{"formula": "ZnO (zinc monoxide)", "case": "complex formed by zinc-site copper and zinc-site magnesium, charge 0, spin 1/2, about C1 symmetry, nucleus: Cu with 4 O at 1.89 to 2.04 Å, part of the defect and with the most spin", "xc": "PBEsol on HSE06 geometries", "remark": "transition-metal guests' couplings missed their lab check; the orbital term is left out, and may be large", "anisotropic part (A∥ − A_iso)/2 of the ⁶³Cu hyperfine interaction [MHz]": 187}